First-principles data

Cu2Li3O4 (space group C2/m) by r²SCAN -> theoretical density 4.04 g cm⁻³, formation energy with respect to competing phases 6 meV per atom, cohesive energy of the solid 4.08 eV/atom, total DOS at the Fermi energy 0.26 per eV per atom
OsS2Br6 (space group C2/c) by HSE -> calculated energy gap 2.17 eV
Cu2ZnTiSe4 (space group I-42m) by HSE -> calculated direct band gap 1.59 eV
AsCeSc (space group I4/mmm) by r²SCAN -> net spin moment 0.92 Bohr magnetons per atom
Fe2GeMnO6 (space group R-3) by r2SCAN+U -> calculated energy gap 1.66 eV
Cs2S3Ti (space group Cmcm) by HSE -> calculated direct band gap 2.32 eV
BeGa2S4 (space group I-42m) by r²SCAN -> net spin moment 0.00 Bohr magnetons per atom
Ruddlesden–Popper Cl2Cs2I2Sn (space group I4/mmm) by r²SCAN -> electronic contribution to the dielectric constant from r2SCAN 4.09
BaCsS4V (space group P21/m) by GGA-PBE -> calculated direct band gap 1.67 eV
BaLiSe3Y (space group P21/m) by r2SCAN+rVV10 -> theoretical density 4.74 g cm⁻³, formation energy with respect to competing phases 31 meV per atom, cohesive energy of the solid 4.82 eV/atom
Br3KMn (space group Pnma) by r2SCAN+U -> volume 29.1 A^3/atom
C4IrSc3 (space group C2/m) by GGA-PBE -> calculated energy gap 0.00 eV
molybdenum monophosphide (space group Pnma) by r²SCAN -> net spin moment 0.00 Bohr magnetons per atom
CrSBr (space group P42/mmc) by GGA-PBE -> heat of formation -0.73 eV/atom
BaWF6 (space group C2/m) by r2SCAN+U -> heat of formation -3.34 eV/atom
F6RbU (space group Cmme) by r2SCAN+rVV10 -> theoretical density 5.26 g cm⁻³, formation energy with respect to competing phases 10 meV per atom, cohesive energy of the solid 5.24 eV/atom
lead zinc tungstate (space group Imm2) by r2SCANh -> net spin moment 0.00 Bohr magnetons per atom
HSSc (space group P-6m2) by r²SCAN -> heat of formation -1.57 eV/atom
KO3RbV (space group Cmcm) by r²SCAN -> heat of formation -2.28 eV/atom
As2Cs3Li3 (space group P-3m1) by HSE -> calculated direct band gap 2.01 eV
MnBe2 (space group P63/mmc) by r²SCAN -> bulk modulus B 101 GPa
CdHo2Pd2 (space group P4/mbm) by r²SCAN -> heat of formation -0.85 eV/atom
F4FeMn (space group P2/m) by r2SCAN+U -> theoretical density 4.05 g cm⁻³
Cs3YF6 (space group Fm-3m) by HSE -> net spin moment 0.00 Bohr magnetons per atom